Calculated properties

According to PBEsol, a neutral Ga interstitial in Ga2CS [R3m] (28-atom cell, from the pure elements) has an energy of formation of 3.77 eV.
At the PBE+D3 level, a neutral gallium vacancy (V_Ga) (site 2 of 3) in Ga5BAs6 [Pmm2, No. 25] (24-atom supercell, referenced to the pure elements) (remark: doubtful: it includes the strain energy of another functional's geometry) shows an energy of formation of 2.74 eV.
According to PW91, a neutral cadmium vacancy (V_Cd) in ZnCd2MgS2O2 [Amm2, No. 38] (32-atom supercell, referenced to the pure elements) (remark: doubtful: it includes the strain energy of another functional's geometry) has an energy of formation of 4.74 eV.
At the PET-OMAD-S (machine-learned potential) level, a neutral Sn-on-Si antisite (next to 3 Si and 1 Sn) in SnSi2 [C2/m] (36-atom cell, Sn-rich) shows an energy of formation of 0.31 eV.
According to PBE, neutral hydrogen at an interstitial site (H_i) in ordered Al0.5In1.5O3 [R3, No. 146] (40-atom supercell, referenced to the pure elements) has an energy of formation of 0.96 eV.
When Ti (P63/mmc) is measured, the vacancy formation energy is 1.27 eV. According to MEAM (force field), a neutral lattice vacancy (V_Ti) in hexagonal close-packed Ti (36-atom supercell, referenced to the pure elements) has an energy of formation of 1.82 eV.
At the PW91 level, a neutral gallium vacancy (V_Ga) in ordered Ga0.5Al0.5N [Pmc21, No. 26] (32-atom supercell, referenced to the pure elements) (remark: doubtful: it includes the strain energy of another functional's geometry) shows an energy of formation of 7.18 eV.
According to PBE+D3(BJ), a neutral sulfur vacancy (V_S) (site 2 of 3) in SnTiS3Se [P3m1, No. 156] (24-atom supercell, referenced to the pure elements) has an energy of formation of 3.01 eV.